Simulation summary

## CdPb2Te3 [P-3m1]
SevenNet-l3i5 (machine-learned potential) results
remark: without LO-TO splitting
highest-frequency Γ mode without LO–TO splitting: 114 cm⁻¹

## MnBi2P2I2 [R-3m], biaxially strained by -1.5% in the (0001) plane
DFT-LDA results
remark: doubtful
electronic density of states near the Fermi level (within about 0.2 eV): 0.382 states/eV per atom
spin polarisation in the vicinity of the Fermi level: -10.65 %

## η2-AlCu [C2/m], biaxially strained by -1.2% in the (100) plane
DFT (PBE) results
electronic density of states near the Fermi level (within about 0.2 eV): 0.214 states/eV per atom
strain-induced change in total energy: 3.226 meV per atom
average in-plane normal stress (+ tensile, − compressive): -3.004 GPa

## SnZn3Hf4O12 [Im-3]
DFT (PBEsol) results
unit cell dimension a: 7.778 Å
mass density: 8.616 g/cc
average nearest-neighbor distance: 2.079 Å
minimum first-shell coordination distance d_min of O: 2.034 Å
maximum first-shell O–neighbour separation r_max: 2.074 Å

## TiMo2ReS8 [Pmm2], +1% equibiaxial strain in (010), other strain components zero
PBE+D3(BJ) results
calculated band gap Eg: 0.00 eV

## ZrGeSiS6 [P2]
SevenNet-l3i5 (machine-learned potential) results
remark: without LO-TO splitting
highest-frequency Γ mode without LO–TO splitting: 498 cm⁻¹

## ScTaP2Cl2 [R-3m]
DFT (PBE) results
cell volume per atom: 19.0 Å³ per atom

## γ-TiCu [P4/nmm], +1% biaxial strain in the (100) plane
EAM (force field) results
strain-induced change in total energy: 0.411 meV per atom
average in-plane normal stress (+ tensile, − compressive): 0.499 GPa